Simulation summary

Task: estimate the GGA-PBEsol result for ordered MgSe₀.₇₅Te₀.₂₅ (space group Cm) (-3% biaxial strain in the (001) plane).
Answer: energy difference ΔE with respect to the unstrained lattice 9.507 meV atom⁻¹ and avg. in-plane stress (+ = tension) -1.850 GPa